Simulation summary

compound, case, functional, remark, O 1s core-level shift relative to the same site in the perfect crystal [eV], ΔE_B(O 1s) relative to the perfect-crystal O site average [eV]
monoclinic hafnium oxide, "Sc–Ti defect pair (Sc_Hf–Ti_Hf), charge -1, atom: O with 1 Ti at 1.83 Å, 1 Sc at 2.15 Å and 1 Hf at 2.16 Å, 1.8 Å from the defect", HSE06 ΔSCF on r2SCAN geometries, such values missed their lab check, -0.23, -0.49